DFT results

[r²SCAN] BaSrH2I2 (P4mm): mean atomic volume = 27.8 Å3/atom
[r²SCAN] ErSc3O6 (I2_12_12_1), NSP calculation: mean atomic volume = 12.5 Å3/atom
[r2SCAN+rVV10] Bi2I5Cl (Cm): mean atomic volume = 41.9 Å3/atom
[r²SCAN] BaFe2Al9 (P6/mmm): mean atomic volume = 18.1 Å3/atom